First-principles data

CCSD(T)//PBE0-D3(BJ) gives the gas-phase reaction Sn(iPr)Cl3 → SnCl3 + iPr a bond dissociation enthalpy, ΔH_298 of 271.9 kJ mol⁻¹.
ωB97M-V//ωB97X-D3(BJ) predicts that gaseous C2F3Br (name: bromotrifluoroethylene) (remark: not checked against measurements) has an adiabatic electron affinity (AEA) of 0.63 eV and a VDE of the anion of 3.00 eV.
rev-vdW-DF2 on r2SCAN+rVV10 geometries gives lone palladium atom on a free-standing one-layer 1T-HfS₂ membrane with one missing S atom in the top face (remark: not checked against measurements) a crossing barrier from the upper face to the lower face, with the landed adatom as initial state of 2.45 eV and an E_a for penetration of the sheet from below, from the landing site of 1.08 eV.
rev-vdW-DF2 predicts that N₂H₄ on TiN(111) covered by a full layer of O at the positions the next N atoms would take (molecularly adsorbed at 1.08 per nm²) (remark: an idealized termination) has a closest bonding distance of adsorbate N to surface Ti of 2.22 Å.
r2SCAN+rVV10 predicts that a free-standing HfO₂ slab (parent phase: antipolar orthorhombic Pbca, orientation: (100), cation layers: 6) (orientation given for a 10.0 × 5.2 × 5.0 Å bulk cell, top and bottom each with 1 × (O exchanged for 2 Cl) per 26 Å²) (remark: not checked against measurements; the k-mesh can miss a band edge) has a mean IE of the two faces of 7.67 eV, a mean electron affinity of the two faces of 4.17 eV and a calculated electronic band gap (counting any surface states) of 3.51 eV.
r2SCAN+rVV10 gives NdAlO₃ in its perovskite form (unstressed R-3c structure, pseudo-cubic axes ordered a ≤ b ≤ c) (remark: functionals give different space groups) a length of lattice vector a of 3.746 Å, a cell parameter along the b axis of 3.747 Å, a cell parameter along the c axis of 3.747 Å and a V/Z of 52.60 Å^3.
detailed balance with unit sticking on rev-vdW-DF2 predicts that CH₃CHNCH₃(ads) on the mixed Sc–Si termination of ScSi(010) (unit cell edges c < a < b) (remark: this method missed its lab check on binding energies; the program warned about an electronic state) has a log10(k_d/s⁻¹) for desorption at 200 °C of 0.9, a log10(k_d/s⁻¹) for desorption at 300 °C of 3.7 and a log10(k_d/s⁻¹) for desorption at 400 °C of 5.7.
a collision-limit estimate on PBE0-D3(BJ) predicts that the gas-phase reaction Co(CO)2(NO)(PMe3) → Co(CO)(NO)(PMe3) + CO (remark: not checked against measurements; the functionals disagree widely) has a log10 of the upper limit to the high-pressure-limit rate constant (s⁻¹) at 200 °C of 1.7, a log10 of the upper limit to the high-pressure-limit rate constant (s⁻¹) at 300 °C of 4.7 and a log10 of the upper limit to the high-pressure-limit rate constant (s⁻¹) at 400 °C of 6.8.
ωB97M(2)//PBE0-D3(BJ) predicts that the gas-phase reaction NiBr2 + H2 → NiHBr + HBr (remark: not checked against measurements; the program warned about an electronic state) has a heat of reaction at 298 K (ΔH, negative if exothermic) of 157.2 kJ mol⁻¹.
RPBE on rescaled r2SCAN geometries gives an added chlorine atom in amorphous WN (in one cell, at the most stable site, with nearby atoms W 2.44, W 2.47, W 2.48, N 2.63, N 2.70, N 2.79, W 3.00 Å away, without zero-point energy) (remark: not checked against measurements; a most stable site has a host atom moved to another place, and a lower one may have been missed; a learned potential made the glass) a solution energy per atom at the most stable site relative to Cl₂ gas of 0.88 eV.
harmonic transition-state theory on r2SCAN+rVV10//rev-vdW-DF2 gives the reaction Ru(EtCp)* + H* → Ru* + EtCpH* on Ru/Si-terminated CsCl-type RuSi(110) (EtCpH: 1-ethylcyclopentadiene) (remark: the same calculation in rev-vdW-DF2 missed its lab check on barriers; the saddle has no imaginary mode on a rigid slab; close to its periodic image, so may depend on the cell's size; the saddle is only one stage's, and another may be higher; the barrier may be too low, as DFT didn't follow the whole path; DFT didn't follow the whole path) a log10 k_fwd (s⁻¹ per site, unit coverages) at 200 °C of -18.6, a log10 k_fwd (s⁻¹ per site, unit coverages) at 300 °C of -13.5, a log10 k_fwd (s⁻¹ per site, unit coverages) at 400 °C of -9.8 and a log10(k_rev/s⁻¹) at 300 °C, per site at unit coverages of 1.1.
HSE06 predicts that a Si vacancy near the interface of SiO2 on Si(110) (2.9 Å into the Si from interface 1, at a site bonded to 4 Si) (remark: one site in one model; this method missed its lab check) has an isotropic 29Si hyperfine parameter at the most spin-polarized atom in charge state +1 of -127.5 MHz.
r2SCAN + transition-state theory predicts that interstitial H in amorphous In-Ga-O with an In/Ga atomic ratio of 1/5 (number of atoms: 180, sample index: 6) (remark: a learned potential made the glass; the activation energy is too high, to judge by measurements) has an Arrhenius activation energy of the defect diffusivity (q = +1, 100–400 °C) of 1.58 eV and a log D_0 (base 10, D_0 in cm²/s) from the Arrhenius relation D = D_0 exp(-E_a/kT), q = +1, 100 to 400 °C of -1.4.
RPBE gives Zr-Al divacancy in Zr3Al (space group Pm-3m) (remark: the same calculation in r2SCAN missed its lab check on diffusion in compounds) an effective energy of formation of the defect at 300 °C, stoichiometric crystal of 3.94 eV.
r2SCAN predicts that amorphous indium zinc oxide (1:2 In:Zn) with one O replaced by F (former O site (originally 3 × Zn at 1.92/1.99/2.08 Å, 1 × In at 2.10 Å), E_F at CB edge, vs. 1/2 F₂ and 1/2 O₂) (remark: a learned potential made the glass; not checked against measurements; one site in one model; a lower form of another sort isn't counted) has an energy required to form the defect in charge state +1 of -1.15 eV.
ωB97X-D3(BJ) predicts that gaseous Hf(OtBu)4⁺ (doublet, cation of: tetrakis(tert-butoxo)hafnium) has a zero-point vibrational energy (ZPVE) of 13.703 eV.
HSE06 predicts that an O vacancy near the interface of HfO₂/SiO₂ on Si(110) (first SiO₂/a-HfO₂ interface (no. 2), 2.9 Å inside the HfO₂, site coordination 4 Hf) (remark: one site in one model; one charge is only metastable; the glass itself may hold the carrier; a nearby site is lower; a lower state of another sort isn't counted; this method missed its lab check) has an E_t − E_v (+1/0), Si of 1.20 eV, a depth of the (+1/0) transition level below the Si conduction band edge of -0.07 eV, an E(+1/0) − E_V, with E_V of amorphous SiO₂ of 4.91 eV, a trap level (+1/0) below E_C of a-SiO₂ of 2.56 eV, an E(+1/0) − E_V, with E_V of amorphous HfO₂ of 3.96 eV and a trap level (+1/0) below E_C of a-HfO₂ of 1.59 eV.
r2SCAN+rVV10 predicts that Et2O adsorbed on α-cristobalite SiO2(101) with 4.9 single silanols per nm² (molecularly adsorbed at 0.61 per nm²) has a surface deformation energy of 0.13 eV, a deformation energy of the adsorbate of 0.02 eV, an interaction energy between the distorted adsorbate and distorted surface of -0.94 eV and a ΔE_c,nl on adsorption (nonlocal dispersion term) of -0.28 eV.
a collision-limit estimate on PBE0-D3(BJ) predicts that the gas-phase reaction B(hmds)3 → B(hmds)2 + hmds (hmds: bis(trimethylsilyl)amido) (remark: not checked against measurements) has a log10 of the upper limit to the high-pressure-limit rate constant (s⁻¹) at 200 °C of -21.4, a log10 of the upper limit to the high-pressure-limit rate constant (s⁻¹) at 300 °C of -13.3 and a log10 of the upper limit to the high-pressure-limit rate constant (s⁻¹) at 400 °C of -7.6.
rev-vdW-DF2 predicts that a 5-layer stack of WSe2 in AbA BcB CaC BcB CbC stacking (stacking written from the bottom layer up, anion sites capitalized) (remark: not checked against measurements) has a lattice parameter fixed to that of the isolated monolayer of 3.299 Å, a per-interface interlayer cohesive energy of 22.64 meV/Å², a dipole potential step (upper vacuum relative to lower vacuum) of -53.4 mV and a 2D polarization P_z (+z upward, normal to the layers) of -0.473 pC/m.
ωB97X-D3(BJ) gives gaseous Al(iBu)Cl2⁺ (doublet, cation of: dichloro(isobutyl)aluminium) a q_Hirshfeld(Al) of 0.57 e, a Hirshfeld charge on the isobutyl ligand of 0.62 e, a Hirshfeld charge q(Cl) per atom of -0.09 e, a Hirshfeld spin on Al of 0.13, a Hirshfeld spin population on the isobutyl ligand of 0.77 and a Hirshfeld spin density on each chlorine atom of 0.06.
r2SCAN+rVV10//rev-vdW-DF2 predicts that the reaction NiCl* + H* → Ni* + HCl* on Ni(111) (remark: the same calculation in rev-vdW-DF2 missed its lab check; probably too high; only an estimate, as no saddle converged) has an activation energy relative to the separately adsorbed reactants of 1.94 eV.
optB88-vdW//rev-vdW-DF2 predicts that CH₃CH₂CH₃* → CH₃CH₂CH₂* + H* on Al/Ni-terminated NiAl(110) (remark: not checked against measurements) has a reaction energy relative to isolated adsorbed species, without coadsorbate interactions of 0.80 eV.
rev-vdW-DF2 predicts that the reaction MoCp(CO)2(NO)* + O* → Mo(CO)2(NO)* + cyclo[CH(O)CHCHCHCH]* on Mo(111) (remark: this method missed its lab check; only an estimate, as no saddle converged) has an activation energy relative to the separately adsorbed reactants of 2.26 eV.
r2SCAN+rVV10 gives Sc-doped, O-deficient tetragonal Hf₀.₅Zr₀.₅O₂ (P42/nmc) with Sc on 6.25% of cation sites and compensating vacancies on 1.56% of O sites (epitaxially strained to the (001) plane of the polar phase at -1% biaxial strain, in its own lowest-energy orientation, single Hf₁₅Zr₁₅Sc₂O₆₃ SQS) a Q_Bader(Sc), mean of 2.13 e, a Q_Bader(Hf), mean of 2.73 e, a Q_Bader(Zr), mean of 2.70 e and a Q_Bader(O), mean of -1.36 e.
harmonic transition-state theory on optB88-vdW//rev-vdW-DF2 gives the reaction SiHBr2* → SiBr2* + H* on Si-terminated NbSi2(10-12) (remark: the same calculation in rev-vdW-DF2 missed its lab check on barriers) a log10 of the forward rate constant in s⁻¹ at 200 °C of 10.9, a log10 of the forward rate constant in s⁻¹ at 300 °C of 11.3, a log10 of the forward rate constant in s⁻¹ at 400 °C of 11.6 and a log10(k_rev/s⁻¹) at 300 °C, per site at unit coverages of 8.9.
r2SCAN+rVV10 predicts that gallium-doped Hf₀.₇₅Zr₀.₂₅O₂ in the polar Pca2_1 phase, Ga on 6.25% of cation sites with compensating V_O on 1.56% of O sites (zero stress, single Hf₂₃Zr₇Ga₂O₆₃ SQS, single domain, axis 1 ∥ long axis, axis 3 ∥ P (fluorite reference)) (remark: not checked against measurements) has an elastic tensor component C44 of 80 GPa, an elastic tensor component C55 of 72 GPa and an elastic tensor component C66 of 112 GPa.
a mean-field microkinetic model on r2SCAN+rVV10//rev-vdW-DF2 (worse than guessing on published processes) predicts that thermal ALD of CoSi on Co/Si-terminated CoSi(100) from Co(tmeda)Cl2, then Si2H6 (doses: 10 Pa for 2 s then 100 Pa for 10 s, with 5 s purges, tmeda: tetramethylethylenediamine) (remark: this model missed its lab check; growth from the precursor alone may be false; the precursor already loosens a ligand as it lands; the model has no sink for the precursor's carbon, so any that stays limits growth; some by-products' volatility is assumed; the slab's lower magnetic state isn't used; self-limited growth, off the film's composition, with solid C favoured) has a net Co loading per cycle at T = 300 °C of 6.4 atoms/nm² and a net Si loading per cycle at T = 300 °C of 13 atoms/nm².
r2SCAN+rVV10//rev-vdW-DF2 predicts that the reaction Rh(cyclo[CH2CH2CHCHCH2CHCHCH])(EtCp)* → Rh(EtCp)* + cyclo[CH2CH2CHCHCH2CHCHCH]* on Rh(211) (remark: this method puts whole depositions too far uphill; the slab's lower magnetic state isn't used) has a reaction energy relative to isolated adsorbed species, without coadsorbate interactions of -1.05 eV.
optB86b-vdW on r2SCAN geometries gives Zn diffusion by exchange with a vacancy in hexagonal pentatitanium trisilicide (space group P6₃/mcm) (on the Ti sublattice, in a pair with one Ti vacancy) (remark: not checked against measurements; activation energies built on it missed their lab check) a diffusion barrier along [001] of 2.52 eV and an upper-bound activation energy for migration in three dimensions of 2.80 eV.
LAK on r2SCAN geometries gives an In atom (neighbours O at 2.07, 2.10, 2.15, 2.19 and 2.40 Å; nearest metal Zn at 3.31 Å; 3.0 Å from the defect) at interstitial H (charge +1; as a hydroxyl; nearest metals Zn at 2.3 Å, Zn at 2.3 Å, In at 2.6 Å, Ga at 2.8 Å and In at 3.0 Å) in amorphous InGaZnO_x (In/Ga/Zn molar ratio 2/1/1) (remark: such values missed their lab check, which had only other elements; a learned potential made the glass) a ¹¹⁵In quadrupolar coupling constant C_Q of 360 MHz and a η (EFG) of 0.85.
CCSD(T)//ωB97X-D3(BJ) predicts that the gas-phase dissociative ionization e⁻ + NMe2Pr → CH2NMe2 + C2H5⁺ + 2 e⁻ (parent molecule: N,N-dimethylpropylamine) has a 0 K thermochemical threshold energy of 11.49 eV.